First-principles data

Nb₅Mo (Cmmm, orthorhombic)
functional: DFT (r2SCAN)
volume: 17.6 Å³/atom

NbCoCuAl (F4̄3m, cubic)
functional: DFT (r2SCAN)
remark: without LO-TO splitting
top optical phonon: 307 cm-1

ZnSc₂SnN₄ (I4̄, tetragonal)
functional: DFT-PBEsol
energy of formation: -0.86 eV/atom

Sn₂Sb₂STe₄ (P3̄m1, trigonal)
functional: hybrid DFT (HSE06)
computed band gap: 0.35 eV

ZrNbMo (P3m1, trigonal)
functional: r2SCAN+rVV10
density of states within about 0.2 eV of the Fermi level: 0.992 states/eV per atom
mean Fermi velocity: 4.206 10⁵ m/s

SrCaAl₂ (Amm2, orthorhombic)
functional: DFT (r2SCAN)
density of states within about 0.2 eV of the Fermi level: 0.475 states/eV per atom
mean Fermi velocity: 5.408 10⁵ m/s
Drude plasma energy (mean over directions): 3.960 eV
resistivity times mean free path, ρλ (mean over directions): 20.82 10⁻¹⁶ Ω m²

Cu₃Ni (Pmm2, orthorhombic)
functional: MACE-MPA-0 (machine-learned potential)
volume: 11.7 Å³/atom

AuCuAl2Te4 (I-42m)
functional: PET-OMAD-S+D3(BJ) (machine-learned potential)
energy of formation: -0.13 eV/atom

Li₂MgGeTe₄ (I4̄, tetragonal)
functional: AM05
remark: doubtful
mean electron mass: 0.67 m_e

MoW₂N₃ (R32, rhombohedral)
functional: DFT-PBEsol
energy of formation: -0.37 eV/atom

4H-zinc sulfide, +2.4% uniaxial strain along [11-20], other dimensions held
functional: DFT (r2SCAN)
mean distance to the nearest neighbour: 2.347 Å
shortest distance from S to its first shell of neighbours: 2.346 Å
longest distance from S to its first shell of neighbours: 2.359 Å

2H-CuAlO2 (P63/mmc), -0.8% biaxial strain in the (10-10) plane
functional: HSEsol
lowest optical phonon at the zone centre (negative if imaginary): 66.26 cm⁻¹

NaAgTe (P6₃/mmc, hexagonal)
functional: hybrid DFT (HSE06)
computed band gap: 1.06 eV

CsSc₂F₇ (Cmmm, orthorhombic)
functional: rSCAN
remark: doubtful: it includes the strain energy of another functional's geometry
energy of formation: -4.06 eV/atom

SnSi₇ (P3m1, trigonal), +1.2% biaxial strain in the (0001) plane
functional: DFT (LDA)
density of states within about 0.2 eV of the Fermi level: 0.105 states/eV per atom
energy relative to the unstrained cell: 3.569 meV/atom
mean in-plane stress, positive in tension: 2.259 GPa

VTa₄NbC₆ (P3m1, trigonal)
functional: PET-MAD-S 1.6 (machine-learned potential)
remark: without LO-TO splitting
top optical phonon: 641 cm-1

BaSrAuSb (F4̄3m, cubic)
functional: TM
volume: 31.9 Å³/atom

HfFe₅ (F4̄3m, cubic), at 5 GPa
functional: optB88-vdW
density of states within about 0.2 eV of the Fermi level: 0.993 states/eV per atom
spin polarisation near the Fermi level: -26.77 %
largest spin moment on one atom: 2.725 μB

TaNbPdNi (P4mm, tetragonal)
functional: DFT-PBEsol
computed band gap: 0.00 eV

Sr₆SeSTe₄ (C2/m, monoclinic)
functional: vdW-DF-cx
energy of formation: -2.05 eV/atom

Sn₂Ge₉Si (P3m1, trigonal)
functional: SevenNet-0 (machine-learned potential)
energy of formation: 0.03 eV/atom

V3Zn (P4/mmm)
functional: DFT (LDA)
elastic constant C13: 144.7 GPa
elastic constant C33: 235.4 GPa
elastic constant C44: 38.96 GPa
Poisson's ratio (Hill average): 0.368
longitudinal speed of sound in a polycrystal: 6.006 km/s
transverse speed of sound in a polycrystal: 2.745 km/s

Sc₂InN₃ (P3̄m1, trigonal)
functional: DFT (r2SCAN)
volume: 11.9 Å³/atom

Sc₃N₂ (P3̄m1, trigonal), +1.5% biaxial strain in the (0001) plane
functional: hybrid DFT (HSE06)
remark: without LO-TO splitting
top optical phonon: 536 cm-1

LaAgO3 (Ama2)
functional: DFT-PBEsol
mean electronic relative permittivity: 6.614
long-wavelength refractive index (mean over directions): 2.572

WMoRh₂ (Pmmm, orthorhombic)
functional: DFT (r2SCAN)
remark: doubtful
mean Fermi velocity: 6.205 10⁵ m/s

Pd4Se (P-421c), -1% biaxial strain in the (001) plane
functional: DFT (r2SCAN)
strain normal to the (001) plane: 1.512 %

NbRhGe (F4̄3m, cubic)
functional: SevenNet-l3i5+D3(BJ) (machine-learned potential)
energy of formation: -0.50 eV/atom

K3ClBr2 (P-3m1), at 0.5 GPa
functional: hybrid DFT (HSE06)
computed band gap: 5.80 eV

Ag₂InGaSe₂Te₂ (C2, monoclinic), +2% biaxial strain in the (001) plane
functional: DFT-PBEsol
energy relative to the unstrained cell: 5.512 meV/atom
mean in-plane stress, positive in tension: 1.542 GPa

ZnAl2GeN4 (I-42m)
functional: BEEF-vdW
volume: 11.2 Å³/atom

Ta₂Nb₂AsN₃ (Pmm2, orthorhombic), -0.8% biaxial strain in the (001) plane
functional: DFT (r2SCAN)
volume: 12.3 Å³/atom